Calculations on the reaction cyclo[CH2CH2CHCHCH]* → CpH* + H* on Al-terminated D023-ZrAl3(110) with harmonic transition-state theory on optB88-vdW//rev-vdW-DF2 (remark: the same calculation in rev-vdW-DF2 missed its lab check on barriers) yield a log10 of the forward rate constant in s⁻¹ (200 °C) of 1.7, a log10 of the forward rate constant in s⁻¹ (300 °C) of 3.7, a log10 of the forward rate constant in s⁻¹ (400 °C) of 5.1 and a log10 of the backward rate constant in s⁻¹ (300 °C, per site at unit coverages) of 5.1.